Calculated properties

| Crystal | Case | Theory | Remark | Result |
|---|---|---|---|---|
| Nb in place of one Ru atom 4.2 Å below the Ru(0001) surface | - | rev-vdW-DF2 | this method missed its lab check on pure metals | substitution energy of Nb for Ru relative to bulk Nb and bulk Ru -0.49 eV |
| Hf in place of one Ti atom 3.1 Å below the Si/Ti-terminated TiSi(210) surface | axes b < c < a | RPBE on rescaled rev-vdW-DF2 geometries | the same calculation in rev-vdW-DF2 missed its lab check on pure metals | substitution energy of Hf for Ti relative to bulk Hf and bulk Ti 0.00 eV; energy of the impurity at this site relative to the same kind of site 5.1 Å deep (negative means more stable here) -0.09 eV |
| Mg in place of one Ni atom 4.0 Å below the ferromagnetic Ni(111) surface | - | rev-vdW-DF2 | this method missed its lab check on pure metals | Mg_Ni defect formation energy (μ_Mg from solid Mg, μ_Ni from ferromagnetic bulk Ni) -0.12 eV |
| substitutional Ru on the Ti site 1.3 Å below the Si-terminated C49-TiSi2(021) surface | axes a < c < b | r2SCAN+rVV10 on rescaled rev-vdW-DF2 geometries | the same calculation in rev-vdW-DF2 missed its lab check on pure metals; the real surface would probably be partly covered by its own adatoms | substitution energy of Ru for Ti relative to bulk Ru and bulk Ti 1.18 eV; energy of the impurity at this site relative to the same kind of site 4.5 Å deep (negative means more stable here) -0.69 eV |